DFT results

## bare (110) face of copper, inhibitor layer of aniline (bound by aniline → C6H6N* + ½ H2), 1.08 nm² cell, 0.9 molecules per nm²
r²SCAN+rVV10 results
⟨d(N–Cu)⟩ for bonds to the surface: 1.99 Å
⟨d(C–Cu)⟩ for bonds to the surface: 2.28 Å
mean Bader charge summed over the atoms of a molecule's largest adsorbed fragment: -0.54 e
dipole moment change per cell with respect to the uninhibited surface (positive end outward = positive): 0.44 e Å